First-principles data

According to r²SCAN, barium copper arsenide (BaCu₄As₃) (No. 123) has a lightness (L*) of 67, a CIELAB a* of 14, a CIE b* of 23 and a C* value in CIELAB color space of 27.
According to r2SCAN shifted to the HSE06 gap, HfAc₂O₂N₂ (No. 139) has a refractive index for 589 nm light polarised normal to the c axis of 2.66 and a refractive index for 589 nm light polarised parallel to the c-axis of 2.41.